Computed values

| Compound | Case | Theory | Remark | Initial-state contribution to the Zn 1s binding energy shift from the average over Zn atoms in the defect-free film [eV] | Initial-state Zn 1s core-level binding energy shift relative to the same atom in the defect-free structure [eV] |
|---|---|---|---|---|---|
| amorphous oxide with a metal composition of In:Ga:Zn = 1:3:2 | Zn atom (bonded to 4 O; 3.37 Å from the defect) at an O vacancy holding one H (charge +1; as H on metal; the missing O was bonded to 2 Ga and 2 Zn; nearest metals Zn at 1.7 Å, Ga at 1.9 Å, Ga at 2.3 Å, Zn at 2.4 Å and Ga at 3.4 Å) | r2SCAN | not checked against measurements; a learned potential made the glass; without the cell's charged background, about 0.2 eV higher per unit of positive charge; with the core hole its sign may differ | 0.19 | 0.01 |
| amorphous oxide of In and Zn in the atomic ratio 1:5 | Zn atom (bonded to 4 O; 3.34 Å from the defect) at an O vacancy holding two H (charge 0; as two H on metals; the missing O was bonded to 2 In and 2 Zn; nearest metals Zn at 2.1 Å, Zn at 2.1 Å, In at 2.2 Å, In at 2.8 Å and Zn at 3.2 Å) | r2SCAN | not checked against measurements; a learned potential made the glass; with the core hole its sign may differ | -0.15 | -0.04 |